## Cu₂CdSiTeS₃ (#8)
r2SCANh results
mean atomic volume: 21 A^3/atom

## LiP₃H₂ (#9)
HSEsol results
mean atomic volume: 16 A^3/atom

## CoPt₂Al₂ (#139)
PBEsol results
mean atomic volume: 13 A^3/atom

## AgAu₂Sc₂InO₆ (#12)
HSEsol results
mean atomic volume: 14 A^3/atom